Computed values

r2SCAN run on diamond (carbon), Be(C) defect, lowest-energy configuration for each charge state finished: defect relaxation volume in charge state -1 at E_F = E_VBM = 4.1 Å³, relaxation volume in charge state -1 with the Fermi level at the conduction band minimum = 3.3 Å³, dΔE_f/dε for (001) in-plane biaxial strain (positive in tension), q = -1, ε_F = 0 at the VBM = -207 meV/%, strain derivative of the defect formation energy for uniaxial stress along [110] (tensile strain positive), charge state -1, E_F at the VBM, minimum over defect orientations = -127 meV/%, maximum strain derivative of the defect formation energy over orientations, uniaxial tension along [110], charge state -1, Fermi level at the VBM = -77 meV/%